{"formula": "Rh2LiSi2", "sg": "P4/mbm", "case": "on the lattice of Rh2PdSi2", "xc": "DFT-PBEsol", "remark": "doubtful", "basal-plane resistivity due to electron-phonon scattering at room temperature [μΩ·cm]": 26.48, "300 K lattice-scattering resistivity along c [μΩ·cm]": 25.85, "electron-phonon coupling strength λ": 0.336}
{"formula": "ZrRuI6", "sg": "P31m", "xc": "rVV10", "stiffness matrix element C33 [GPa]": 49.63, "stiffness matrix element C44 [GPa]": 7.78, "VRH Poisson's ratio": 0.262}
{"formula": "WRuIr2", "sg": "I4/mmm", "xc": "DFT (LDA)", "volume [A^3/atom]": 14.0}
{"formula": "Al5P4Sb", "sg": "Imm2", "xc": "PET-OMAD-S (machine-learned potential)", "VRH shear modulus G [GPa]": 36.45, "Hill-averaged Young's modulus [GPa]": 93.97, "VRH Poisson's ratio": 0.289, "Vickers hardness (empirical model) [GPa]": 5.503, "isotropic aggregate VP [km/s]": 6.523, "aggregate shear-wave velocity VS [km/s]": 3.553}